Simulation summary

With DFT-PBEsol, we obtain for Y3In3ZrTe8 (space group R-3m) a formation energy from the elements of -0.9 eV/atom.

Calculations on FeNi7 (space group Fm-3m) with OFR2 (remark: doubtful: it includes the strain energy of another functional's geometry) yield a formation energy from the elements of 0.0 eV/atom.

With r2SCAN+rVV10, we obtain for Cd2Pb3S3Se2 (space group Imm2) a formation energy from the elements of -0.5 eV/atom.

With DFT-PBEsol, we obtain for Sr2Ag2HfSe5 (space group C2/m) a formation energy from the elements of -1.2 eV/atom.

With LAK, we obtain for Cs2TaBiO6 (space group Fm-3m) (remark: doubtful: it includes the strain energy of another functional's geometry) a formation energy from the elements of -1.9 eV/atom.

With DFT-PBEsol, we obtain for Ti3SnO8 (space group Immm) a formation energy from the elements of -2.7 eV/atom.

With rMS-RPBEl, we obtain for IrInO4 (space group I41md) a formation energy from the elements of -0.8 eV/atom.

With r2SCAN+D3(BJ), we obtain for MgSnSeO6 (space group P312) a formation energy from the elements of -1.5 eV/atom.

With DFT-HSE06, we obtain for ordered Ba0.5Ca0.5Mg (space group P4/mmm) a formation energy from the elements of 0.0 eV/atom.

With DFT-r2SCAN, we obtain for Pb4HgS5 (space group I4) a formation energy from the elements of -0.6 eV/atom.

Calculations on Ga3AlN2P2 (space group Cmm2) with DFT-r2SCAN yield a formation energy from the elements of -0.5 eV/atom.

With rSCAN, we obtain for GaBP2 (space group P-4m2) a formation energy from the elements of -0.3 eV/atom.